First-principles data

## Sr2CaZr3O9 (Pm)
MACE-MPA-0 (machine-learned potential) results
G_Hill: 79.65 GPa
Young's modulus E in the Hill approximation: 202.4 GPa
Voigt-Reuss-Hill Poisson ratio ν_VRH: 0.271
vL (polycrystal): 7.125 km/s
transverse sound velocity vt of the polycrystalline aggregate: 3.996 km/s
Debye temperature from elastic wave velocities: 548.7 K

## tetragonal TiRuCu (I4mm, no. 107)
MACE-MPA-0 (machine-learned potential) results
G_Hill: 64.71 GPa
Young's modulus E in the Hill approximation: 168.8 GPa
elastic stiffness coefficient c11: 205.6 GPa
elastic stiffness coefficient c12: 128.4 GPa
elastic stiffness coefficient c13: 96.90 GPa
elastic stiffness coefficient c33: 236.1 GPa

## Sr4ZnCdPb4O2S12 (P-4)
PBEsol results
G_Hill: 17.31 GPa
Young's modulus E in the Hill approximation: 45.45 GPa
elastic stiffness coefficient c11: 63.14 GPa
elastic stiffness coefficient c12: 34.71 GPa
elastic stiffness coefficient c13: 23.26 GPa

## MgCd2ZnTe4 (R3m), R3m order with 30% unlike pairs
PET-OMat-S (machine-learned potential) results
G_Hill: 13.80 GPa
Young's modulus E in the Hill approximation: 36.68 GPa
elastic stiffness coefficient c11: 57.06 GPa
elastic stiffness coefficient c12: 26.27 GPa
elastic stiffness coefficient c13: 22.88 GPa
elastic stiffness coefficient c33: 64.18 GPa

## hexagonal MnCrP₂ (P6₃/mmc, no. 194)
HSE06 results
remark: doubtful
G_Hill: 35.22 GPa
Young's modulus E in the Hill approximation: 93.16 GPa
elastic stiffness coefficient c11: 129.8 GPa
elastic stiffness coefficient c12: 72.93 GPa
elastic stiffness coefficient c13: 58.95 GPa
elastic stiffness coefficient c33: 146.3 GPa

## PdP2 (Pa-3)
r2SCAN results
G_Hill: 99.58 GPa
Young's modulus E in the Hill approximation: 245.4 GPa
elastic stiffness coefficient c11: 342.6 GPa
elastic stiffness coefficient c12: 57.98 GPa
elastic stiffness coefficient c44: 78.14 GPa

## tetragonal Hf₃GeO₈ (I4̄2m, no. 121)
SevenNet-l3i5+D3(BJ) (machine-learned potential) results
G_Hill: 34.53 GPa
Young's modulus E in the Hill approximation: 98.37 GPa
elastic stiffness coefficient c11: 342.7 GPa
elastic stiffness coefficient c12: 232.2 GPa
elastic stiffness coefficient c13: 127.0 GPa
elastic stiffness coefficient c33: 320.1 GPa

## Ba3Sc2HfO9 (P-3m1)
SevenNet-0 (machine-learned potential) results
G_Hill: 61.62 GPa
Young's modulus E in the Hill approximation: 158.3 GPa
elastic stiffness coefficient c11: 200.4 GPa
elastic stiffness coefficient c12: 78.62 GPa
elastic stiffness coefficient c13: 87.15 GPa
elastic stiffness coefficient c33: 195.6 GPa

## tetragonal Pt₆NiBi (P4/mmm, no. 123)
PET-OMat-S (machine-learned potential) results
G_Hill: 33.54 GPa
Young's modulus E in the Hill approximation: 94.85 GPa
elastic stiffness coefficient c11: 218.6 GPa
elastic stiffness coefficient c12: 175.9 GPa
elastic stiffness coefficient c13: 161.7 GPa
elastic stiffness coefficient c33: 218.8 GPa

## cubic Pd₇Ag (Fm3̄m, no. 225)
EAM (force field) results
G_Hill: 45.75 GPa
Young's modulus E in the Hill approximation: 126.7 GPa
elastic stiffness coefficient c11: 218.7 GPa
elastic stiffness coefficient c12: 166.3 GPa
elastic stiffness coefficient c44: 66.43 GPa
Voigt-Reuss-Hill Poisson ratio ν_VRH: 0.385

## CdPb3SSe3 (Immm), Imm2 order with 42% unlike pairs
SevenNet-l3i5 (machine-learned potential) results
G_Hill: 17.41 GPa
Young's modulus E in the Hill approximation: 44.85 GPa
maximum phonon frequency at Γ (simulation cell): 193.2 cm-1
energy per atom referenced to the Amm2 atomic arrangement: 1.897 meV per atom
Voigt-Reuss-Hill Poisson ratio ν_VRH: 0.288
vL (polycrystal): 2.799 km/s

## rhombohedral Ag₂Cu₂Zn (R3̄m, no. 166)
PET-OMat-S (machine-learned potential) results
G_Hill: 26.52 GPa
Young's modulus E in the Hill approximation: 73.38 GPa
elastic stiffness coefficient c11: 154.1 GPa
elastic stiffness coefficient c12: 84.18 GPa
elastic stiffness coefficient c13: 75.85 GPa
elastic stiffness coefficient c33: 166.4 GPa

## Fe12Si5 (R32)
PET-OMat-S (machine-learned potential) results
G_Hill: 58.30 GPa
Young's modulus E in the Hill approximation: 155.9 GPa
elastic stiffness coefficient c11: 258.1 GPa
elastic stiffness coefficient c12: 122.5 GPa
elastic stiffness coefficient c13: 113.8 GPa
elastic stiffness coefficient c33: 226.5 GPa

## BeZn2Te2Se (Cm)
PBEsol results
G_Hill: 28.99 GPa
Young's modulus E in the Hill approximation: 74.40 GPa
Voigt-Reuss-Hill Poisson ratio ν_VRH: 0.283
vL (polycrystal): 4.196 km/s
transverse sound velocity vt of the polycrystalline aggregate: 2.308 km/s

## monoclinic Mg₄Zr₄CuPd₇ (Cm, no. 8)
SevenNet-0 (machine-learned potential) results
G_Hill: 29.73 GPa
Young's modulus E in the Hill approximation: 82.15 GPa
Voigt-Reuss-Hill Poisson ratio ν_VRH: 0.382
vL (polycrystal): 4.631 km/s
transverse sound velocity vt of the polycrystalline aggregate: 2.026 km/s
Debye temperature from elastic wave velocities: 258.9 K

## Ca2FeO3 (Immm)
PET-OMat-S (machine-learned potential) results
G_Hill: 55.03 GPa
Young's modulus E in the Hill approximation: 136.4 GPa
Voigt-Reuss-Hill Poisson ratio ν_VRH: 0.240
vL (polycrystal): 6.474 km/s
transverse sound velocity vt of the polycrystalline aggregate: 3.788 km/s
Debye temperature from elastic wave velocities: 528.1 K